{"formula": "HfN", "sg": "P6_3/mmc, #194", "xc": "DFT (r2SCAN)", "density of states within about 0.2 eV of the Fermi energy [states/eV per atom]": 0.252}
{"formula": "GaIn3Se4", "sg": "P3m1, #156", "case": "-2.4% uniaxial strain along [11-20], other dimensions held", "xc": "r2SCAN+D3(BJ)", "electron effective mass m* [m_e]": 0.13}
{"formula": "Ni2Pt2FeMn", "sg": "P2, #3", "xc": "DFT-PBEsol", "density of states within about 0.4 eV of the Fermi energy [states/eV per atom]": 1.321, "largest single-site spin moment (m_max) [μB]": 2.910}
{"formula": "CBr4", "sg": "C2/c, #15", "case": "at 8 GPa", "xc": "RS-DDH", "computed band gap [eV]": 3.99}
{"formula": "HfNi2Ge2", "sg": "I4/mmm, #139", "xc": "SevenNet-l3i5 (machine-learned potential)", "atomic volume [Å³/atom]": 15.0}
{"formula": "WN", "sg": "P6_3mc, #186", "case": "+1.6% biaxial strain in the (0001) plane, other dimensions held", "xc": "DFT-PBEsol", "density of states within about 0.4 eV of the Fermi energy [states/eV per atom]": 0.392, "avg. in-plane stress (+ = tension) [GPa]": 12.08}
{"formula": "Nb2V2TaSi10", "sg": "I4/mmm, #139", "case": "at 2.5 GPa", "xc": "DFT-PBEsol", "atomic volume [Å³/atom]": 13.5}
{"formula": "Co3N2", "sg": "I4/mmm, #139", "xc": "DFT (r2SCAN)", "density of states within about 0.2 eV of the Fermi energy [states/eV per atom]": 0.169, "spin polarization near the Fermi level [%]": 23.61, "largest single-site spin moment (m_max) [μB]": 1.205}
{"formula": "Ni5Co", "sg": "P-62m, #189", "case": "-1% biaxial strain in the (0001) plane", "xc": "PBEsol+DMFT", "largest local d moment surviving at long times in the paramagnet [μB]": 1.241, "largest instantaneous d-electron local moment [μB]": 1.740, "effective mass enhancement": 2.413}
{"formula": "Al2BiLuO6", "sg": "P4/mmm, #123", "xc": "hybrid DFT (HSE06)", "remark": "doubtful: it includes the strain energy of another functional's geometry", "E_form [eV atom⁻¹]": -2.61}
{"formula": "V3Ni", "sg": "Pm-3n", "case": "-2% uniaxial strain along [111]", "xc": "PET-OMAD-S (machine-learned potential)", "strain energy [meV/atom]": 3.580, "uniaxial stress (tension positive) [GPa]": -4.631}
{"formula": "SrCaNi2O4", "sg": "I4/mmm", "xc": "DFT (r2SCAN)", "E_form [eV atom⁻¹]": -2.05}